Computed values

Calculations on Ba2Ag4In3Sn intermetallic (P-4m2, #115) with r2SCAN yield a real dielectric function ε1(633 nm) of -11 and an ε″(633 nm) of 14.
With r2SCAN, we obtain for Ta6W intermetallic (C2/m, #12) a colour parameter L* of 72, a color coordinate a* of 2, a CIE b* of -1 and a chroma in the CIE L*a*b* colour space of 3.
Calculations on C20H25NO5 (P1, #1) with r2SCAN + spin-orbit coupling yield a valence-band spin splitting of 0.00 meV and a spin-splitting energy ΔE (CB) of 0.00 meV.
With r2SCAN, we obtain for Cs7Ca4(N3)15 (P-1) a mean Bader basin volume V_Bader of Cs of 37.1 Å³, a mean Bader basin volume V_Bader of Ca of 12.4 Å³ and a mean Bader basin volume V_Bader of N of 15.3 Å³.